DFT results

| formula | symmetry | theory | remark | result |
|---|---|---|---|---|
| Ba₃Au₂Hg₂As₄ (barium gold mercury arsenide) | No. 164 | LDA | doubtful: it includes the strain energy of another functional's geometry | formation energy from the elements -0.74 eV/atom |
| Mg₂ZnC₃N₆ | No. 12 | BEEF-vdW | - | computed E_gap 2.97 eV |